Within r²SCAN, C on Si's site at the Si core of the basal 30° Shockley partial in SiC (P63mc) (4H polytype, Burgers vector 1/3⟨1-100⟩, line along ⟨11-20⟩, glide plane (0001), core structure: glide set, with its core atoms paired along the line, one defect per 12.3 Å of line) (remark: this method missed its lab check in Si) is found to have a binding energy to the dislocation (positive if they attract, Fermi level 0.44 eV above the valence band) of 2.00 eV and a binding energy to the dislocation (positive if they attract, Fermi level 2.44 eV above the valence band) of 1.64 eV.

Ag interstitial at the perfect screw dislocation in Si (Fd-3m) (Burgers vector 1/2⟨110⟩, line along ⟨110⟩, core structure: glide set, reconstructed with a double period, one defect per 15.4 Å of line) was studied in HSE06 on r2SCAN geometries (remark: the same calculation in r2SCAN missed its lab check; the clean core has a lower form, which was corrected for), where its binding energy to the dislocation (positive if they attract, charge +1) equals 1.44 eV.